Calculated properties

| Compound | Space group | Case | Functional | Remark | ³¹P principal hyperfine coupling constant (smallest in magnitude) [MHz] | ³¹P A-tensor principal component of second-largest magnitude [MHz] | ³¹P A-tensor principal component of greatest magnitude [MHz] |
|---|---|---|---|---|---|---|---|
| zinc-blende GaP | - | Si dopant on a P site (Si_P), charge 0, spin 1/2, about Cs symmetry, nucleus: P with 4 Ga at 2.34 to 2.37 Å, 3.91 Å from the atom with the most spin | HSE06 | probably depends on the cell's size; sensitive to the k-mesh; the isotropic part lacks core polarization | -5.84 | -8.02 | 30.4 |
| HfSiO4 | I41/amd | P on Si's site next to Ti on Hf's site, charge -3, spin 1, about C1 symmetry, nucleus: P with 3 O at 1.56 to 1.60 Å and 1 Si at 2.33 Å, part of the defect, 2.88 Å from the atom with the most spin | HSE06 | the isotropic part lacks core polarization | -0.63 | -1.72 | 3.47 |
| ZB InP | - | In-on-P antisite defect (In_P), charge +2, spin 1, about C3v symmetry, nucleus: P with 4 In at 2.52 to 2.57 Å, 4.3 Å from the atom with the most spin, mean of 6 alike | HSE06 | the ground state is unsure; the isotropic part lacks core polarization | 11.6 | 12.3 | 43.8 |